Compound; Symmetry; Theory; Remark; Formation energy [eV per atom]
NiGaAs; F-43m, #216; HSE06; doubtful: it includes the strain energy of another functional's geometry; -0.3
FeNiCu2; I-4m2, #119; r2SCAN; -; 0.1
YRuAl; P-6m2; RPA@r2SCAN; -; -0.4
ScCoFeGe2; I-4m2, #119; r2SCAN+rVV10; -; -0.4
LiAgZnSiSe3Te; P1, #1; r2SCAN+SOC; -; -0.6
SrBi2O6; P-31m, #162; r2SCAN; -; -1.5
K3H2F; I4/mmm, #139; TPSS; doubtful: it includes the strain energy of another functional's geometry; -1.0
Sn3SiO8; R-3, #148; PBEsol; -; -1.8